First-principles data

Crystal, Symmetry, System, Functional, Remark, Result
Ag2SiSe3, Cmc2_1, -, r2SCAN+rVV10, -, magnetic moment 0.00 μB per atom
ThTaN3, Pm-3m, (110) face, r²SCAN, perhaps lowered by a distortion, surface energy 1.94 J/m²
NaNbMo3Se6S2, P6_3/mmc, -, r2SCAN+rVV10, -, volume 22.4 Å³ per atom
WRe4C3, P6_3/mmc, -, r²SCAN, -, shear modulus 280 GPa; Young's modulus 685 GPa
K2Ba7Al12O24Te, R3m, -, r²SCAN, -, density 3.49 g/cm³; energy above competing phases 12 meV/atom; cohesive energy 5.93 eV/atom
RbK6Mo3O13, P-1, -, r2SCAN+U, -, density 3.07 g/cm³; energy above competing phases 45 meV/atom
HgV2O6 (mercury(II) metavanadate), C2/m, -, r2SCAN+rVV10, -, density 6.11 g/cm³; energy above competing phases 6 meV/atom; cohesive energy 5.17 eV/atom
Y5Ge3, P63/mcm, interstitial N, r²SCAN, -, binding energy of one added N atom 3.64 eV; volume that one added N atom takes up -4.1 Å³